DFT results

Task: estimate the DFT (r2SCAN) result for SrBi2HfSO5 (P1) (remark: doubtful: the cell and its end members may not have kept one structure).
Answer: mixing energy relative to SrBi2HfO6 and SrBi2HfS6 in the R3 structure -21.32 meV per atom

Task: estimate the PET-MAD-S 1.6 (machine-learned potential) result for the point defect Cd_Ag in SrMg4AgZn2 (R-3m, #166) (1 in 4).
Answer: energy of substitution 0.19 eV

Task: estimate the optB88-vdW result for the (100) surface of SrRh2Sn2 (P4/nmm) (4.5 Å film).
Answer: calculated electronic band gap 0.00 eV

Task: estimate the DD-PBE0+SOC result for a neutral Hg-on-Mg antisite in MgHgZn2Te4 (P3m1) (32-atom cell).
Answer: calculated maximum gap around the Fermi energy 0.829 eV and calculated HOMO-LUMO energy gap ΔEHL 0.829 eV

Q: What does hybrid DFT (HSE06) give for Al2O3 (P21/c)?
A: The separation of the closest pair of atoms is 1.802 Å.

Q: What does N12-SX give for the point defect Fe_Si in C40 CrSi2 (P6222, #180) (1 in 18) (remark: doubtful: the moment doesn't fit the electron count, so bands are partly filled on this k-mesh)?
A: The calculated HOMO-LUMO energy gap ΔEHL is 0.000 eV, the net μ_spin per cell is 4.25 Bohr magnetons and the largest atomic spin magnetic moment is 2.663 Bohr magnetons.

Q: What does DFT (PBEsol) give for Hf2CoAu (P21/m, #11)?
A: The lowest optical phonon frequency at Γ (imaginary shown as negative) is 59.42 1/cm.

Task: estimate the hybrid DFT (HSE06) result for the point defect v_S^{0} in Sc4As3S (Cmmm, #65) (32-atom cell).
Answer: electronic density of states near the Fermi level (within about 0.4 eV) 0.230 states/eV per atom